Within DFT (LDA), a (001)-oriented RuAsSe surface [P21/c] (8.5 Å film) is found to have a work function of 5.09 eV.
Within DFT-PBEsol, a (010)-oriented Sc6Te3SeS2 surface [C2/m] (5.8 Å film) is found to have a work function of 3.19 eV.
a (11-20)-oriented TaNbC2 surface [R3m] (9.3 Å film) was studied in DFT-HSE06, where its work function equals 3.91 eV.
Within DFT-r2SCAN, a (100)-oriented Ta2Nb4CN5 surface [C2/m] (11.3 Å film) is found to have a work function of 3.61 eV.
Within DFT-HSE06, a (100)-oriented Hf2TaNbGe2 surface [Immm] (5.7 Å film) is found to have a work function of 4.04 eV.
The (10-10) surface of AuCrTe2 [R-3m] (4.6 Å film) was studied in DFT-PBEsol, where its work function equals 4.53 eV.
a (100)-oriented Ag4Cu surface [P4/nmm] (7.1 Å film) was studied in DFT-r2SCAN, where its work function equals 4.15 eV.
The (100) surface of Ca3Ag2 [P4/mbm] (8.0 Å film) was studied in r2SCAN+SOC, where its work function equals 2.87 eV.
a (11-20)-oriented SrCaAu2Ga2 surface [P-3m1] (6.8 Å film) was studied in rev-vdW-DF2, where its work function equals 3.64 eV.
Within DFT-HSE06, a (101) slab of Ca5Ag4Zn (about 7 Å thick ({510} on the underlying cubic axes), with Li for the outermost Ag) is found to have a work function of 2.81 eV.
a (100)-oriented Ag4Al5 surface [P-1] (4.0 Å film) was studied in DFT-r2SCAN, where its work function equals 4.28 eV.
Within DFT-r2SCAN, a (0001)-oriented Co3Zn2Ge2 surface [R-3m] (12.9 Å film) is found to have a work function of 4.16 eV.
a (110)-oriented Ba2Au surface [Fd-3m] (11.6 Å film) was studied in DFT-r2SCAN, where its work function equals 2.39 eV.
Within DFT-r2SCAN, the (110) surface of TiAgZnIn [P4mm] (6.3 Å film) is found to have a work function of 4.20 eV.
Within DFT-PBEsol, the (100) surface of CaZn2GaAl [Imm2] (6.1 Å film) is found to have a work function of 3.80 eV.
The (001) surface of Hf4NbN5 [I4/m] (9.0 Å film) was studied in DFT-PBEsol, where its work function equals 2.38 eV.
a (101)-oriented Zr4CuAs surface [P4/mcc] (6.2 Å film) was studied in HSE12, where its work function equals 3.48 eV.
Within DFT-HSE06, a (100)-oriented CaMgIn surface [P4/nmm] (13.3 Å film) is found to have a work function of 3.21 eV.
Within r2SCAN+SOC, the (101) surface of IrRh2Al3 [P4/mmm] (11.3 Å film) is found to have a work function of 3.94 eV.
a (311)-oriented Rh3Ga surface [Pm-3m] (11.4 Å film) was studied in DFT-r2SCAN, where its work function equals 4.80 eV.
A (10-10) slab of Pd2Te3 (about 11 Å thick, with Se for the outermost Te) was studied in DFT-PBEsol, where its work function equals 5.17 eV.
Within DFT-HSE06, a (001)-oriented TaNb5Mo6 surface [Immm] (6.8 Å film) is found to have a work function of 4.70 eV.
Within DFT-r2SCAN, a (10-10)-oriented CoMoAs2 surface [P63/mmc] (8.9 Å film) is found to have a work function of 4.85 eV.
a (100)-oriented TaPd2Cu surface [I4/mmm] (5.8 Å film) was studied in DFT-PBEsol, where its work function equals 4.81 eV.
a (110)-oriented TiSi2-type TiGe2 surface (4.3 Å film) was studied in DFT-HSE06 (remark: doubtful), where its work function equals 3.95 eV.
a (11-20)-oriented Nb4W2Mo3 surface [P-3m1] (9.0 Å film) was studied in DFT-r2SCAN, where its work function equals 4.53 eV.
The (11-20) surface of In2PAs [P-6m2] (5.8 Å film) was studied in DFT-PBEsol, where its work function equals 5.07 eV.
Within DFT-PBEsol, a (10-11)-oriented Fe2CoNi2 surface [R-3m] (4.3 Å film) is found to have a work function of 4.90 eV.
Within DFT-r2SCAN, a (100)-oriented HoAu2 surface [I4/mmm] (3.7 Å film) is found to have a work function of 4.06 eV.
a (001)-oriented Ti2Ru surface [Cmcm] (11.0 Å film) was studied in r2SCAN+SOC, where its work function equals 4.52 eV.
Within r2SCAN+SOC, the (110) surface of MgRh2Al [P4/mmm] (10.6 Å film) is found to have a work function of 4.44 eV.
Within DFT-r2SCAN, a (0001) slab of V (about 11 Å thick, with Mn for the outermost V) is found to have a work function of 4.43 eV.